Computed values

compound & case & theory & remark & binding energy of the reactant on the surface before reaction (negative if bound) [eV] & lowest reaction energy found among the sites, separated reactants to separated products [eV] \\
\hline
amorphous Al₂O₃ slab with an areal density of 7.2 OH per nm² & etch step *Al + *OH + HI(g) → *Al-I + H2O(g) (HI turning OH into H2O), in-plane supercell area: 1.11 nm2 & RPBE//r²SCAN+rVV10 & not checked against measurements; one patch of a glass that a learned potential made; the surface is metastable, as it has a lower form & 0.07 & -0.42 \\